First-principles data

Q: What does r²SCAN+rVV10 give for Na2PdC2 (Fddd, No. 70)?
A: The mass per unit volume is 3.30 g/cm^3, the formation energy ΔEcp relative to the most competing phases is 98 meV per atom and the E_coh is 4.37 eV/atom.

Task: estimate the r²SCAN result for BiRuI (P2_1/m, No. 11).
Answer: mass per unit volume 8.69 g/cm^3, formation energy ΔEcp relative to the most competing phases 355 meV per atom and E_coh 3.17 eV/atom